Simulation summary

r2SCAN+rVV10 gives the band of the Hf-O stretch of OH bonded to Hf (mixed with the antisymmetric Hf-O stretch of O bonded to two Hf; one mode per cell) at the reacting site after the step Hf-O-H* + HfCl4 → Hf-O-HfCl3* + HCl (earlier: HfCl4 binds at O-H and loses Cl as HCl, then H2O replaces the grafted group's Cl with OH, releasing HCl (three times)) on OH-terminated α-cristobalite SiO₂(101) with 4.9 single Si-OH groups per nm² (A_cell = 1.6 nm²) (remark: the product may have lower forms; less sure, as it couples to atoms that were held) a proportion of the band due to the named motion of 54 %.